DFT results

Compound	Symmetry	Case	Theory	Result
Mg4SiGeO8	F-43m, cubic	ε_biax = +1.5% in the (001) plane	GGA-PBEsol	mean atomic volume 9.9 Å³/atom
NiAu2	Cmmm	Amm2 order	r2SCAN meta-GGA	energy difference ΔE with respect to the I4/mmm ordered configuration 43.46 meV atom⁻¹